formula  space group  case  theory  remark  result
AgCuZnGeSe4  I-4  (213) surface  r²SCAN  may be polar  surface formation energy 0.5 J/m2
monoclinic Lu2Mg3O6  C2/m, No. 12  -  PBE0  -  E_f -3.1 eV per atom
Ir3Ge7  Im-3m  -  r²SCAN  -  volume 16 Å3/atom
orthorhombic GdTi4C2O4  Cmcm, No. 63  -  r²SCAN  -  shear modulus of elasticity 142 GPa; Young's modulus 350 GPa
rhombohedral Ti19Ge4N16  R-3m, No. 166  -  PBEsol  -  total magnetic moment per atom 0.0 μ_B/atom
monoclinic TlCa2V3O10  P21/m, No. 11  -  HSE06  -  E_f -2.6 eV per atom
tetragonal PdCd15Ge8Si8P32  P-4, No. 81  (1 0 0)-oriented surface  r²SCAN  -  surface formation energy 0.9 J/m2
tetragonal Hg3ZnSe4  I-42m, No. 121  -  HSEsol  -  calculated bandgap energy 0.3 eV
zircon-type lutetium vanadate  -  (3 1 0)-oriented surface  r²SCAN  -  surface formation energy 0.8 J/m2
rhombohedral Mg3ZnSc8Se16  R3m, No. 160  -  r²SCAN+rVV10  -  donor level depth EC − ED (hydrogenic model) 29.7 meV; hydrogenic donor radius 16.3 Å; static permittivity εs in the screened Coulomb potential of a point charge 14.8
tetragonal CaSnTe2  P4/nmm, No. 129  (0 0 1)-oriented surface  r²SCAN+rVV10  -  surface formation energy 0.3 J/m2
CrVO4-type titanium orthosilicate  -  -  HSE06  -  calculated minimum direct band gap 3.61 eV; density 3.55 g cm⁻³; decomposition energy (negative if stable) 161 meV atom⁻¹
rhombohedral Hf6C5As2  R-3m, No. 166  -  r²SCAN+rVV10  -  total magnetic moment per atom 0.0 μ_B/atom
cubic ScTa3C3  I4132, No. 214  (1 0 0)-oriented surface  PBEsol  -  WF 3.9 eV
KNdCl4  P4/nbm  -  r²SCAN+rVV10  -  density 3.34 g cm⁻³
fluorite-type magnesium difluoride  Fm-3m, No. 225  -  TDDFT on the F centre (PBE0, in an embedded cluster)  -  average TD-DFT excitation energy of the F-center absorption band 4.33 eV; photon energy hν of the lowest F-centre band component (TDDFT) 4.33 eV; F-band splitting from TDDFT 0.00 eV
cubic Zn2Si3O8  P4332, No. 212  -  r²SCAN  -  total magnetic moment per atom 0.0 μ_B/atom
rhombohedral LiScTe2  R-3m, No. 166  -  r²SCAN+rVV10  -  shear modulus of elasticity 25 GPa; Young's modulus 63 GPa
MgBeInAsTe2  P63mc  -  HSE06  -  calculated bandgap energy 2.0 eV
orthorhombic Sc4AsTe3  Cmmm, No. 65  -  r²SCAN+rVV10  -  crystal elongation from the Wulff construction 1.07; flatness of the crystal's equilibrium form 1.02; area fraction of the dominant facet family in the Wulff shape 68 %; area-weighted mean surface energy from the Wulff construction 0.60 J/m2; formation energy at a particle size of 5 nm -1.282 eV per atom
monoclinic CaMgAl2Si2N6  Pc, No. 7  -  r²SCAN  -  density 3.21 g cm⁻³; decomposition energy (negative if stable) 27 meV atom⁻¹; cohesive energy of the solid 5.55 eV per atom
monoclinic Y8Al3AsO19  P21, No. 4  neutral oxygen vacancy (VO), O-rich  r²SCAN  -  E_form 2.9 eV
trigonal Ba8In5Ta5O27  P-3m1, No. 164  -  r²SCAN  -  E_f -2.9 eV per atom
cubic ScPd2Sb  Fm-3m, No. 225  -  r²SCAN  -  calculated bandgap energy 0.0 eV